First-principles data

[TM] Ag2AsOF5 in Imm2, orthorhombic: formation energy per atom = -1.5 eV atom⁻¹
[r2SCAN] HgSnCl6 in R-3, rhombohedral: formation energy per atom = -1.0 eV atom⁻¹
[HSE06] MgYAlPb2 in P3m1, trigonal: formation energy per atom = -0.3 eV atom⁻¹
[SCAN] ZnWO4 in I41/a, tetragonal (remark: doubtful: it includes the strain energy of another functional's geometry): formation energy per atom = -2.0 eV atom⁻¹; vs experiment: ZnWO4 (P2/c): formation enthalpy = -1235 kJ/mol (298 K)
[vdW-DF3-opt1] Ba2Sr4Se3Te3 in C2/m: formation energy per atom = -2.0 eV atom⁻¹
[SCAN] La3CoSb in Pm-3m, cubic: formation energy per atom = -0.6 eV atom⁻¹
[PBEsol] Hf4Ge4Se3S in I4mm: formation energy per atom = -1.1 eV atom⁻¹
[rev-vdW-DF2] Sn3PtS3Se5 in P3m1 (remark: doubtful: it includes the strain energy of another functional's geometry): formation energy per atom = -0.4 eV atom⁻¹
[TM] GaInS2 in R-3m: formation energy per atom = -0.5 eV atom⁻¹
[MACE-MPA-0 (machine-learned potential)] W2PtNi in Pmm2, orthorhombic: formation energy per atom = -0.1 eV atom⁻¹
[r2SCAN] Pt2CuSi in P4/mmm, tetragonal: formation energy per atom = -0.4 eV atom⁻¹
[r2SCAN+rVV10] Cu3In2ScO6 in C2/m, monoclinic (remark: doubtful: it includes the strain energy of another functional's geometry): formation energy per atom = -1.8 eV atom⁻¹
[LDA] BaYTe2F in P4/mmm, tetragonal: formation energy per atom = -2.3 eV atom⁻¹
[PBEsol] YVO4 in I41/amd: formation energy per atom = -3.1 eV atom⁻¹
[r2SCAN] AgAuI2 in P63/mmc, hexagonal: formation energy per atom = -0.2 eV atom⁻¹
[PBEsol] ordered ZnSnS1.5Se0.5 in R3m, rhombohedral: formation energy per atom = -0.5 eV atom⁻¹